Simulation summary

* VCrIr3Fe3 (P-6m2): LAK (remark: doubtful: the cells may be in different spin or electronic states, so their differences needn't come from the stated change) density of electronic states g(E) within roughly 0.2 eV on either side of the Fermi level 0.923 states/eV per atom, spin polarization near the Fermi level -45.86 %, maximum atom-resolved spin moment 3.054 μB
* H2Hg2O3 (P-3m1), on the lattice of H2Cd2O3: r²SCAN density of electronic states g(E) within roughly 0.2 eV on either side of the Fermi level 0.187 states/eV per atom
* B19 TiPd (Pmma): HSE12 density of electronic states g(E) within roughly 0.2 eV on either side of the Fermi level 0.713 states/eV per atom, average vF 4.227 10⁵ m/s
* Ca2CuO3 (Immm), uniaxial strain ∥ [100]: -3%, transverse dimensions constant: optB88-vdW density of electronic states g(E) within roughly 0.2 eV on either side of the Fermi level 0.119 states/eV per atom
* SrCuIn3 (I4mm), using the LaCuIn3 cell parameters: WC density of electronic states g(E) within roughly 0.2 eV on either side of the Fermi level 0.366 states/eV per atom
* Zr2Co2NiIr (C2/m): GGA-PBEsol density of electronic states g(E) within roughly 0.2 eV on either side of the Fermi level 1.199 states/eV per atom, G_Hill 102.2 GPa, E_VRH 265.3 GPa, polycrystalline Poisson's ratio ν (Hill average) 0.298, polycrystalline P-wave velocity 5.728 km/s, transverse sound velocity vt of the polycrystalline aggregate 3.070 km/s
* WRh2Cu (I4/mmm): HISS density of electronic states g(E) within roughly 0.2 eV on either side of the Fermi level 0.326 states/eV per atom, average vF 7.292 10⁵ m/s
* AuAs (Cmcm): r²SCAN density of electronic states g(E) within roughly 0.2 eV on either side of the Fermi level 0.338 states/eV per atom, average vF 6.766 10⁵ m/s
* VFeSb (P63/mmc), -1.5% uniaxial strain parallel to [1-100]: optB86b-vdW density of electronic states g(E) within roughly 0.2 eV on either side of the Fermi level 1.418 states/eV per atom
* YZn2Al3 (P6/mmm): r²SCAN density of electronic states g(E) within roughly 0.2 eV on either side of the Fermi level 0.382 states/eV per atom, orientationally averaged unscreened plasma frequency 5.817 eV, ωp (basal plane) 5.676 eV, Drude plasma energy ħω_p along the c axis 6.091 eV, bulk resistivity × MFP, directional mean 11.30 10⁻¹⁶ Ω m², bulk resistivity × MFP, basal plane 12.09 10⁻¹⁶ Ω m²
* HfTa2Mo (P4/mmm), on the lattice of TiTa2Mo: GGA-PBEsol density of electronic states g(E) within roughly 0.2 eV on either side of the Fermi level 1.196 states/eV per atom, average vF 4.575 10⁵ m/s, orientationally averaged unscreened plasma frequency 7.109 eV, ωp (basal plane) 7.482 eV, Drude plasma energy ħω_p along the c axis 6.295 eV, bulk resistivity × MFP, directional mean 5.487 10⁻¹⁶ Ω m²
* TaMn4Os (F-43m): r2SCAN+rVV10 density of electronic states g(E) within roughly 0.2 eV on either side of the Fermi level 0.872 states/eV per atom